According to PET-OMat-S (machine-learned potential), a neutral nitrogen vacancy (VN) (site 2 of 4) in Sc₂AlInN₄ [Pmm2] ((001) biaxial strain ε = -1.6% (indexed on the ordered crystal's axes), 32 atoms per cell, elemental reference states) has a formation energy of 2.12 eV. At the PBE+D3(BJ) level, a neutral indium interstitial (Inᵢ) in ε-InSe [P6̄m2] (32-atom supercell at +2% equibiaxial strain parallel to (0001), Se-rich growth conditions) shows a formation energy of 2.45 eV. At the MS2 level, a neutral O interstitial in BaTiO3 [Pm] (under -1% of biaxial strain in the (001) plane, 30-atom cell, from the pure elements) (remark: doubtful: it includes the strain energy of another functional's geometry) shows a formation energy of 1.77 eV. According to GGA-PBEsol, neutral germanium on the silicon site (GeSi) (next to 4 Ge) in Si₄CGe₃ [Amm2] (32-atom cell, chemical potentials of the pure elements) has a formation energy of 0.18 eV. According to GGA-PBE, neutral ruthenium on the tantalum site (RuTa) in Ti₂TaNbRu₄ [P4/mmm] (32-atom cell, chemical potentials of the pure elements) has a formation energy of 0.94 eV. At the SCAN level, neutral copper on the selenium site (CuSe) in Cu₃BiSe₂O₈Cl francisite (30-atom cell, chemical potentials of the pure elements) (remark: doubtful: it includes the strain energy of another functional's geometry) shows a formation energy of 3.29 eV. At the GGA-PBE level, a neutral gallium vacancy (VGa) (site 2 of 3) in In₃Ga₃Al₂N₈ [Cm] (32-atom cell, chemical potentials of the pure elements) shows a formation energy of 6.53 eV. According to MACE-MPA-0+D3(BJ) (machine-learned potential), a neutral Ge vacancy (site 1 of 2) in ScGe2NbO8 [I-4] (24-atom cell, from the pure elements) has a formation energy of 10.20 eV. According to GGA-PBE, a neutral gallium interstitial (Gaᵢ) in InGaNSb [R3m] (28-atom cell, chemical potentials of the pure elements) (remark: doubtful: it includes the strain energy of another functional's geometry) has a formation energy of 1.86 eV. At the r²SCAN level, a neutral cadmium vacancy (VCd) (site 1 of 2) in MgCdZnO₃ [P3m1] (36-atom cell, chemical potentials of the pure elements) shows a formation energy of 5.55 eV. At the r²SCAN level, a neutral Si-on-Sn antisite in Si2GeSn [P3m1] (36-atom cell, from the pure elements) shows a formation energy of -0.38 eV. At the MACE-MPA-0+D3(BJ) (machine-learned potential) level, a neutral Al vacancy in ScAlO3 [R3c] (40-atom cell, from the pure elements) shows a formation energy of 12.23 eV. According to PET-OMat-S (machine-learned potential), neutral ruthenium on the boron site (RuB) in ThRu₃B₂ [P6/mmm] (36-atom cell, chemical potentials of the pure elements) has a formation energy of 3.65 eV. At the GGA-PBEsol level, a neutral nitrogen vacancy (VN) (site 2 of 2) in β-Si₃N₄ (Si-rich environment, 28 atoms per supercell) shows a formation energy of 3.34 eV. At the MACE-MPA-0 (machine-learned potential) level, neutral niobium on the molybdenum site (NbMo) in NbMoS₄ [P6̄m2] (24-atom cell, chemical potentials of the pure elements) (remark: doubtful: it includes the strain energy of another functional's geometry) shows a formation energy of -0.47 eV. At the PBE+D3(BJ) level, a neutral aluminum vacancy (VAl) (next to 4 As) in Al₄PAs₂Sb [P3m1] (32-atom cell, chemical potentials of the pure elements) (remark: doubtful: it includes the strain energy of another functional's geometry) shows a formation energy of 3.29 eV. According to GGA-PBE, a neutral phosphorus vacancy (VP) (site 3 of 3) in alpha-Zn₃P₂ (P-rich environment, 40 atoms per supercell) has a formation energy of 2.26 eV. According to GGA-PBE, a neutral aluminum vacancy (VAl) (site 2 of 2) in dhcp Al [P6₃/mmc] (48-atom cell, chemical potentials of the pure elements) (remark: doubtful) has a formation energy of 0.77 eV. At the DFT-LDA level, a neutral O vacancy (next to 2 Hf, 1 Nb and 1 Zr) in HfZrNb2O8 [Pm] (24-atom cell, from the pure elements) (remark: doubtful: it includes the strain energy of another functional's geometry) shows a formation energy of 6.43 eV. At the PET-OMAD-S (machine-learned potential) level, a neutral Ga vacancy in Li2RhGa [F-43m] (32-atom cell, from the pure elements) shows a formation energy of 2.75 eV. At the SevenNet-l3i5 (machine-learned potential) level, a neutral silicon vacancy (VSi) (site 4 of 4) in Ge₂Si [Pm] (Si-rich environment, 24 atoms per supercell) shows a formation energy of 1.77 eV. According to PBE+D3, a neutral Se vacancy in trigonal Se [P3221] (27-atom cell, from the pure elements) (remark: doubtful: it includes the strain energy of another functional's geometry) has a formation energy of 1.22 eV. At the DFT-LDA level, neutral sulfur on the molybdenum site (SMo) (site 1 of 2) in NbMo₂S₃Se₃ [P3m1] (36-atom cell, chemical potentials of the pure elements) (remark: doubtful: it includes the strain energy of another functional's geometry) shows a formation energy of 5.19 eV. At the MACE-MPA-0 (machine-learned potential) level, neutral strontium on the aluminum site (SrAl) in C15 SrAl₂ (Sr-rich environment, 48 atoms per supercell) shows a formation energy of 1.31 eV. According to MACE-MPA-0+D3(BJ) (machine-learned potential), a neutral germanium vacancy (VGe) (6-fold site) in Sn₃Ge₃N₈ [R3̄m] (28-atom cell, chemical potentials of the pure elements) has a formation energy of 5.50 eV. According to GGA-PBEsol, a neutral nitrogen vacancy (VN) (next to 1 Hf, 3 Ti and 2 Zr) in HfZrTi₄N₆ [C2/m] (24-atom cell, chemical potentials of the pure elements) has a formation energy of 3.03 eV. At the PBE+D3 level, a neutral Li vacancy (next to 3 Br and 1 I) in Li2BrI [P3m1] (36-atom cell, from the pure elements) (remark: doubtful: it includes the strain energy of another functional's geometry) shows a formation energy of 3.84 eV. According to GGA-PBE, a neutral O vacancy (next to 1 Sc and 3 Zn) in InScZnO4 [R3m] (28-atom cell, from the pure elements) (remark: doubtful: it includes the strain energy of another functional's geometry) has a formation energy of 4.41 eV. At the GGA-PBEsol level, a neutral fluorine interstitial (Fᵢ) in NiO [R3̄m] (Ni-rich environment, 28 atoms per supercell) shows a formation energy of 1.50 eV. According to GGA-PBE, a neutral nitrogen vacancy (VN) (site 3 of 6) in YScAlN₃ [Pm] (24-atom cell, chemical potentials of the pure elements) has a formation energy of 3.14 eV. According to PET-OMat-S (machine-learned potential), a neutral platinum vacancy (VPt) in orthorhombic PtSi [Pnma] (Si-rich environment, 32 atoms per supercell) has a formation energy of 0.53 eV. At the PET-OMat-S+D3(BJ) (machine-learned potential) level, a neutral Mn-on-Te antisite in MnBi2Se2Te2 [R-3m] (28-atom cell, from the pure elements) shows a formation energy of 2.25 eV.